Calculated properties

compound, space group, functional, average distance d_avg from Ge to the 5 nearest atoms [angstrom]
orthorhombic Zr2Cu4Si3Ge, "Amm2, #38", DFT (r2SCAN), 2.387
Zr2Cu4SiGe3, Amm2, DFT (r2SCAN), 2.394
orthorhombic Pr2Mn4Si3Ge, "Amm2, #38", DFT (PBEsol), 2.427